Q: What does MACE-MPA-0 (machine-learned potential) give for Mo₄Cr₄CN₇ in P3m1 (biaxial ε∥ = +1%, (0001) plane)?
A: The E_strained − E_unstrained is 3.838 meV per atom and the average in-plane stress (tensile positive) is 6.506 GPa.

Task: estimate the DFT-PBEsol result for Cs₂LiSbI₆ in Fm-3m (biaxial ε∥ = +1.5%, (001) plane).
Answer: volume 41.8 Å³ per atom